Calculated properties

Crystal; Space group; Case; Theory; Result
K₂TaNbO₆ (potassium tantalum niobium oxide); #160; (2,2) superlattice; HSE06 hybrid DFT; conduction-band effective mass 0.62 m0
LaYAu₂O₄ (lanthanum yttrium gold oxide); #187; (2,2) superlattice; DFT (PBEsol); formation enthalpy -2.24 eV atom⁻¹